Formula	Space group	System	Functional	Remark	Defect formation enthalpy ΔHf [eV]
CaPd2GeSi	#129	neutral Si-site vacancy (V_{Si}), vs. pure elements, 40 atoms/cell	DFT (r2SCAN)	-	1.76
SrPdF6	#148	neutral H interstitial (H_{i}), vs. pure elements, 32 atoms/cell	N12	doubtful: it includes the strain energy of another functional's geometry	-0.88
La3Te2S	#164	neutral La self-interstitial (La_{i}), vs. pure elements, 24 atoms/cell	hybrid DFT (HSE06)	doubtful: it includes the strain energy of another functional's geometry	3.76
Ti6CuAl	#187	neutral Ti self-interstitial (Ti_{i}), vs. pure elements, 24 atoms/cell	PET-MAD-S 1.6 (machine-learned potential)	-	2.17